Computed values

When Co₃La₂ [Cmce, #64] is calculated with DFT (PBE), the longest Co–X distance (X = first-shell neighbor) is 2.457 angstrom.